Simulation summary

crystal	symmetry	system	method	remark	result
amorphous GaZnO_x (Ga/Zn = 2/1)	-	Ga atom (bonded to 4 O; 2.03 Å from the defect) at an O vacancy (charge +2; the missing O was bonded to 2 Ga and 1 Zn; nearest metals Ga at 1.9 Å, Ga at 2.0 Å, Zn at 2.0 Å, Zn at 3.2 Å and Ga at 3.3 Å)	r²SCAN	such values missed their lab check; a learned potential made the glass; includes a lasting rearrangement of the glass	quadrupole coupling C_Q of ⁷¹Ga -17.5 MHz; field-gradient asymmetry η 0.64
hafnon (HfSiO4)	-	F_{O}-H_{i} complex, -1 charge state, S = 1/2, symmetry close to C1	HSE06	this charge is never the stable one	net spin on all the F atoms 0.03 electrons; net spin on all the H atoms 0.08 electrons; net spin on all the Hf atoms 0.65 electrons; net spin on all the O atoms 0.20 electrons; net spin on all the Si atoms 0.04 electrons
amorphous Ga-Zn oxide (Ga:Zn = 1:5)	-	H atom (neighbours Ga at 1.71 Å (which has 3 O), Zn at 1.83 Å (3 O), Zn at 2.23 Å (4 O); nearest O at 2.40 and 2.59 Å) at an O vacancy holding one H (charge -1; as H on metal; the missing O was bonded to 2 Ga and 1 Zn; nearest metals Ga at 1.4 Å, Ga at 1.6 Å, Zn at 1.7 Å, Zn at 3.2 Å and Zn at 3.3 Å)	HSE06 on r2SCAN geometries	such values missed their lab check, which had only other elements; a learned potential made the glass; it may ionize in a larger cell; metals trap two of the electrons, and in HSE06 such forms are almost never as stable as charge +1	quadrupole coupling C_Q of ²H 0.034 MHz; field-gradient asymmetry η 0.61
ZnTe	F-43m	H_{Te} defect, charge state +1, H relaxed off-center, resembling an interstitial–vacancy pair, free-carrier scattering neglected	r2SCAN + T-matrix and Boltzmann transport	this method missed its lab check on dopants that give free carriers; the defect's scattering is probably a little low	lattice thermal conductivity at 300 K (1e17 defects/cm³) 18.0 W/(m K); lattice thermal conductivity at 300 K (1e18 defects/cm³) 17.7 W/(m K); lattice thermal conductivity at 300 K (1e19 defects/cm³) 14.8 W/(m K); lattice thermal conductivity at 300 K (1e20 defects/cm³) 7.22 W/(m K); lattice thermal conductivity at 300 K (1e21 defects/cm³) 2.38 W/(m K)
MgO	Fm-3m	O_{i} defect, total magnetization (μB): 1 for q = -1, 0 for q = -2	DD-r2SCAN	one charge is never the lowest (negative U); such values missed their lab check	relaxation energy (charge -1, from the geometry of charge -2) 2.60 eV; relaxation energy (charge -2, from the geometry of charge -1) 2.93 eV
alpha-GaN	-	Cd_{Ga}-Cd_{Ga} complex, charge -1, spin 1/2, about Cs symmetry, nucleus: N with 2 Ga at 1.89 Å and 2 Cd at 2.19 Å, with the most spin	r2SCAN on HSE06 geometries	in a test radical the isotropic part was over 25% off the all-electron value	isotropic ¹⁴N hyperfine coupling a 34.2 MHz; axial ¹⁴N hyperfine coupling b (A∥ = a + 2b) 24.4 MHz
α-cristobalite SiO2 (101) with silanol number αOH = 4.9 nm⁻² (single silanols)	-	C atom (in C9H17N2O3Zr; bonded to H, 2 C and Zr; C-C 1.38 to 1.42 Å, C-Zr 2.53 Å) of the adsorbed product of the step O-Zr(C5H5)(NMe2)2* + O3 → O-Zr(NMe2)2(C5H5O3)* (earlier: ZrCp(NMe2)3 binds at O-H and loses NMe2 as HNMe2), surface coverage 0.61 nm⁻²	r2SCAN on r2SCAN+rVV10 geometries	the product may have lower forms; less sure, as electrons probably drifted into a level that the hole pulls down	Bader charge of C (with the core hole, counting its charge) -1.25 e; adsorbate's gain of Bader electrons with the core hole (which overstates the charge transfer) 0.09
gaseous ReI5	-	name: rhenium pentaiodide	CCSD(T)//ωB97X-D3(BJ)	not checked against measurements; a ground state's spin is unsure	adiabatic ionization energy (the cation is rearranged) 8.24 eV
diamond(111) fully terminated by H, one per top-layer C atom	-	etch step (*C)3CH + I(g) → (*C)3C• + HI(g) (I• taking H), surface unit cell of 0.88 nm²	HSE06-D3(BJ)//r2SCAN+rVV10	this method missed its lab check on barriers; its electronic state is in doubt; no saddle was found; semilocal DFT tends to lower or remove radicals' barriers; the gas has taken charge in one state, which semilocal DFT tends to put too low	activation barrier (from the adsorbed state) 1.62 eV
hydroxylated anatase TiO2(001), with 4.7 terminal OH per nm²	-	O atom (in CH3O3S; bonded to S, and to Ti of the surface; one of 2 alike) of reacted MeSO3H (split into CH3O3S (on Ti) and H (on O)), coverage 0.78 per nm²	PBEsol ΔSCF on r2SCAN+rVV10 geometries	not checked against measurements; the real surface's full reconstruction is left out; other products may be lower	core-level O 1s binding-energy shift (relative to O bonded to S in gaseous MeSO3H) -0.85 eV
4H-SiC (P63mc) with V on 2.78% of the Si sites (1.3×10²¹ cm⁻³)	-	periodic array of neutral dopants, site beside 4 C (quasi-cubic), at the undoped r2SCAN lattice, site symmetry m, no spin-orbit coupling	TASK on r2SCAN geometries	not checked against measurements; another form is close in energy, and other methods may prefer it	mean energy of the minority-spin V d level in the conduction band (above the valence band edge) 3.64 eV; bottom of the minority-spin V d level in the conduction band (above the valence band edge) 2.78 eV; top of the minority-spin V d level in the conduction band (above the valence band edge) 5.50 eV; filling of the minority-spin V d level in the conduction band 0.0 %; share on V of the minority-spin V d level in the conduction band 59 %
ZrCpCl3 adsorbed on Si-terminated ZrSi2(021) (axes c < a < b)	-	-	detailed balance with unit sticking on optB88-vdW//rev-vdW-DF2	the same calculation in rev-vdW-DF2 missed its lab check on binding energies	log10 of the desorption rate constant in s⁻¹ (200 °C) 2.1; log10 of the desorption rate constant in s⁻¹ (300 °C) 4.8; log10 of the desorption rate constant in s⁻¹ (400 °C) 6.7